Calculated properties

According to PBEsol, YSc3GeBiTe2 (space group Pm, #6) has a formation energy of -1.06 eV/atom.
According to r2SCAN+rVV10, SrPdTe (space group I41md) (remark: doubtful: the gap is so narrow that the bands may be inverted) has an orientationally averaged effective hole mass (harmonic average) of 0.400 m₀.
At the r2SCAN+SOC level, Sc substituting for Pd in L12 PdCu3 (space group Pm-3m) (1 in 8) shows a density of states within about 0.4 eV of the Fermi energy of 0.349 states/eV per atom.
According to LDA, Au4In5Sn3 (space group I-42m, #121) has a density of states within about 0.4 eV of the Fermi energy of 0.358 states/eV per atom.
According to HSE06, P substituting for O in BaLu2O4 (space group I41/amd) (1 in 16) has a unit-cell parameter a of 7.006 Å, a c-axis lattice parameter of 9.864 Å, a doped-site bond distance d_avg, averaged over the 4 nearest neighbours of 2.746 Å and a change in average atomic volume of 2.783 %.
According to PBEsol, the (010) facet of LaAuS2 (space group C2/m, #12) (6.9 Å film) has an EA of 3.56 eV.
At the HSE06 level, Ta3Nb3W2C4 (space group P3m1) shows a density of states within about 0.4 eV of the Fermi energy of 0.289 states/eV per atom.
According to PBEsol+SOC, Co2Ni (space group I41/amd) has a density of states within about 0.4 eV of the Fermi energy of 1.092 states/eV per atom, a highest spin magnetic moment among all atomic sites of 1.637 μ_B and a maximum absolute local orbital moment of 0.068 μ_B.